DFT results

Crystal; System; Theory; Remark; ¹⁷O quadrupole coupling constant (C_Q) [MHz]; Asymmetry ηQ of the quadrupole coupling tensor
amorphous InGaZnO4 with a low mass density of 5.24 g cm⁻³; "O atom (bonded to 1 In and 3 Zn; 3.22 Å from the defect) at interstitial H (charge +1; as a hydroxyl; nearest metals Zn at 2.4 Å, In at 2.6 Å, Zn at 2.6 Å, Zn at 2.8 Å and In at 2.9 Å)"; DFT-r2SCAN; "such values missed their lab check; a learned potential made the glass"; 1.91; 0.88